Compound, Space group, System, Method, Remark, Result
reaction HF + [In(OH)3(NH2)]⁻ → NH3 + [InF(OH)3]⁻ in aqueous solution, -, "pure water as a continuum only, non-dissociated solutes at 1 mol/L", PBE0-D3(BJ)/SMD//B3LYP-D4, checked against only a few measurements; the continuum hydrates HF too weakly; continuum solvation is poor at so high a charge, reaction Gibbs energy Δ_rG at 25 °C -94.2 kJ/mol
amorphous phase of V3Si, -, quenched from the melt, PBEsol, a learned potential made the glass, characteristic distance from Si to its nearest Si neighbour 2.76 Å; typical nearest-neighbour distance from Si to V 2.41 Å; characteristic distance from V to its nearest V neighbour 2.43 Å
bare Rh(111), -, "O atom (bonded to 2 H, and to Rh of the surface) of intact adsorbed H2O, coverage 1.01 per nm²", r2SCAN+rVV10, -, d(O–H) 0.97 Å; d(O–Rh_surf) 2.24 Å; height h above the top non-H atom of the adsorbate-free slab 2.3 Å
cristobalite-like GeSe2, "I-42d, no. 122", As at the Se position, r2SCAN+rVV10, -, "r_min(As–Ge), charge state q = +1 2.51 Å; displacement of As from the lattice site in charge state +1 0.77 Å; r_min(As–Ge), charge state q = 0 2.44 Å; displacement of As from the lattice site in charge state 0 0.23 Å; r_min(As–Ge), charge state q = -1 2.35 Å; displacement of As from the lattice site in charge state -1 0.17 Å"
gaseous MoSCl, -, name: chlorosulfidomolybdenum, ωB97X-D3(BJ), -, vibrational zero-point energy 0.066 eV
a-Al2O3 (7.2 OH/nm²), -, "reaction O-H* + MoO2Cl2 → O-MoO2Cl* + HCl at a full inhibitor layer of benzotriazole (bound by benzotriazole + OH* → C6H4N3* + H2O; 3.6 per nm²), less one molecule per cell,, cell footprint 1.11 nm²", r2SCAN+rVV10, one patch of a glass that a learned potential made; the slab has a lower form, "d_TS(H–Cl), reacting atoms 1.59 Å; d_TS(Mo–O), reacting atoms 2.01 Å; d_TS(O–H), reacting atoms 1.15 Å; d_TS(Mo–Cl), reacting atoms 3.12 Å"
Nb, "Im-3m, no. 229", "freestanding 0.47 nm (110) film, 2-layer slab", PBEsol on rescaled r2SCAN geometries, this method missed its lab check on elements' work functions, electron work function 4.53 eV
"GaMe3 adsorbed on Si(100)-(2×1), with one F on each dimer atom", -, "coverage 0.85 per nm², reacted: split into GaC2H6 (on Si) and CH3 (on Si), 1 Ga-C bond opened", ωB97M-V//r2SCAN+rVV10, not checked against measurements; other products may be lower, E_ads for reactive adsorption from the gas phase (negative if exothermic) -1.25 eV